At the LC-ωPBE-D3(BJ)/SMD//B3LYP-D4 level, Si–N bond cleavage in Si(CH₂SiH₃)(OH)₂-NHSiH₃ (a cluster model of SiCN) by H₂PO₄⁻ in aqueous solution (3 further explicit waters, etchant at 1 mol/L, associative path) (remark: this method missed its lab check; the change with temperature is unreliable; ωB97M-V's Si-N barriers are far below those from measured etch rates) shows a log10 of the Eyring rate per bond in s⁻¹ (80 °C, 1 mol/L of etchant) of 2.2 and a log10 of the Eyring rate per bond in s⁻¹ (160 °C, 1 mol/L of etchant) of 2.3. According to ωB97M-V/C-PCM//B3LYP-D4, Si-H bond scission in Si(OSiH₃)(SiH₃)₂-H by water, helped by H₃PO₄, in aqueous solution (cluster model of native silicon oxide) (3 further explicit waters, etchant at 1 mol/L, associative path) (remark: this method missed its lab check; the change with temperature is unreliable) has a log10 of the Eyring rate per bond in s⁻¹ (80 °C, 1 mol/L of etchant) of -5.9 and a log10 of the Eyring rate per bond in s⁻¹ (160 °C, 1 mol/L of etchant) of -4.4. According to r²SCAN-D4/SMD//B3LYP-D4, the aqueous oxidation of the Si-Si bond of SiF-Si at a corner of a ten-atom cage cut from silicon and capped with H, as on a (111) face (a cluster model of silicon) by H2O2 with HF (3 further explicit waters, etchant at 1 mol/L, its parts already together, multistep oxidation) (remark: this method missed its lab check; the change with temperature is unreliable) has a log10 of the Eyring rate per bond in s⁻¹ (80 °C, 1 mol/L of preassociated etchant) of 1.9. According to r²SCAN-D4/SMD//B3LYP-D4, the H₂PO₄⁻ pathway for Si–N cleavage of the SiO_xN_y model cluster Si(OSiH₃)₃-NHSiH₃ in water (3 further explicit waters, etchant at 1 mol/L, associative path) (remark: this method missed its lab check; the change with temperature is unreliable; ωB97M-V's Si-N barriers are far below those from measured etch rates) has a log10 of the Eyring rate per bond in s⁻¹ (80 °C, 1 mol/L of etchant) of 2.9 and a log10 of the Eyring rate per bond in s⁻¹ (160 °C, 1 mol/L of etchant) of 2.6. At the LC-ωPBE-D3(BJ)/SMD//B3LYP-D4 level, the aqueous cleavage of the Si-N bond of Si(OSi(OH)3)(OH)2-NHSiH3 (a cluster model of nitride with silica on it) by HF with H3PO4 (3 further explicit waters, etchant at 1 mol/L, its parts already together, associative path) (remark: this method missed its lab check; the change with temperature is unreliable; ωB97M-V's Si-N barriers are far below those from measured etch rates) shows a log10 of the Eyring rate per bond in s⁻¹ (80 °C, 1 mol/L of preassociated etchant) of 7.4 and a log10 of the Eyring rate per bond in s⁻¹ (160 °C, 1 mol/L of preassociated etchant) of 6.1.